Compound, Symmetry, Theory, Remark, Formation energy [eV per atom]
ruthenium silicide Ru2Si3, #139, GGA-PBEsol, -, -0.45
Ga8PAs5Sb2, R3m, mBEEF, doubtful: it includes the strain energy of another functional's geometry, -0.33
Ta-W compound Ta2W5, #166, GGA-PBEsol, -, -0.10
Pt-Rh compound PtRh3, #65, r2SCAN+D3(BJ)-ATM+SOC, -, -0.01
gold aluminum sulfide AuAlS2, #194, PBEsol+D3(BJ), -, -0.81
beryllium zinc selenide Be2ZnSe3, #9, HSE06 hybrid DFT, -, -0.90
Bi2AsPSe8, #1, DFT-LDA, doubtful, -0.08
ZrPtS2Te2, #156, rVV10, -, -0.96
palladium cadmium arsenide Pd5CdAs, #123, HSE06 hybrid DFT, doubtful: it includes the strain energy of another functional's geometry, -0.57
Ba4PBiO, I4mm, HSE06 hybrid DFT, doubtful: it includes the strain energy of another functional's geometry, -1.59
Sr-Zn-Au compound Sr4ZnAu, #123, LAK, doubtful: it includes the strain energy of another functional's geometry, -0.26
titanium platinum silicide TiPtSi, #216, r2SCAN meta-GGA, -, -1.06
ruthenium platinum phosphide RuPtP, #216, DFT-LDA, -, -0.51
Rh-Ag-Sn compound Rh2AgSn, #225, GGA-PBEsol, -, -0.26
radium hafnium oxide RaHfO3, #221, HSE06 hybrid DFT, doubtful: it includes the strain energy of another functional's geometry, -3.36
TiSi4C5, I-4, vdW-DF3-opt1, -, -0.19